DFT results

When a neutral vacancy on the Te sublattice (V_Te) in La₃SbTe₃ (space group P2₁3, no. 198) is calculated with r2SCAN+rVV10, the total magnetic moment difference (cell with one vacancy minus perfect cell) is 0.31 Bohr magnetons.
We ran r²SCAN on HgW₂Se₂S₂ (space group P3̄m1, no. 164) and found that its atomic volume is 21 Å^3/atom.
When chromium phosphide (Cr₂P) (space group P2₁/m, no. 11) (spin polarisation off) is calculated with r²SCAN, the bulk modulus K is 227 GPa.
We ran r²SCAN on Pr₇BiO₈I₈ (space group P4mm, no. 99) and found that its rigidity modulus is 17 GPa and its E-modulus is 42 GPa.
When Fe4RhPt4B (space group P1) is calculated with r²SCAN, the net magnetization is 1.4 μB per atom.
We ran r2SCAN+rVV10 on CaInPTe (space group P63mc) and found that its enthalpy of formation is -0.9 eV per atom.
When monoclinic La₂SiO₅(1 0 1̄) (slab: large) is calculated with the study of adsorption in HSE06+D4 (starting from r2SCAN's structures), the OH adsorption energy (HSE06+D4) is 1.64 eV.
When cesium lanthanum iridium oxide (Cs₈LaIr₇O₂₄) (space group R3̄m, no. 166) is calculated with r²SCAN, the rigidity modulus is 22 GPa and the E-modulus is 59 GPa.
When calcium nitride (CaN₇) (space group C2/m, no. 12) is calculated with r²SCAN, the enthalpy of formation is -0.2 eV per atom.
When Zn₂GeSiP₄(1 0 1) (space group I4̄, no. 82) is calculated with r2SCAN+rVV10, the γ_surf is 1.1 J m⁻².
When Zn₅Te₄S (space group Imm2, no. 44) is calculated with the study of doping limits (r2SCAN+rVV10, against HSE06's band edges), the n-type Fermi-level limit below EC is 0.34 eV, the p-type dopability limit above the valence band edge is -0.70 eV and the minimum of the electron and hole doping limits is -0.70 eV.
We ran r2SCANh on gallium tin oxide (Ga₄SnO₈) (space group C2/m, no. 12) and found that its enthalpy of formation is -2.0 eV per atom.
We ran r²SCAN on hafnium aluminum carbide (Hf₇Al₂C₅) (space group R3̄m, no. 166) and found that its bulk modulus K is 171 GPa.
When the (111) surface of Au2HfIn (space group Fm-3m) is calculated with r²SCAN, the WF is 4.7 eV.
When chromium oxide (CrO₃) (space group Ama2, no. 40) is calculated with HSE, the computed bandgap is 3.4 eV. Measurements on CrO3 (Ama2) find an optical gap of 2.0 eV (crystalline).
When the (10-12) surface of B6O3N4 (space group P-62m) is calculated with r²SCAN, the γ_surf is 1.5 J m⁻².